Calculated properties

| Compound | Space group | System | Theory | Remark | Result |
|---|---|---|---|---|---|
| InGa2AlO6 | No. 8 | neutral missing O atom (next to 1 Al, 2 Ga and 1 In), 30-atom cell, from the pure elements | r2SCAN+D4 | doubtful: it includes the strain energy of another functional's geometry | formation energy 4.2 eV |
| BC2P | No. 25 | - | PBEsol | - | highest zone-centre vibration of the computed cell 1024 cm⁻¹ |
| Zn3SeTe2(100) surface | No. 44 | 6.3 Å film | PBEsol | - | ionization potential 5.4 eV |
| WMo3S4Se4 | Cm | neutral Se vacancy (site 2 of 4), 24-atom cell | HSE06@PBE | - | calculated widest gap near the Fermi level 0.850 eV; calculated gap between filled and empty levels 0.850 eV |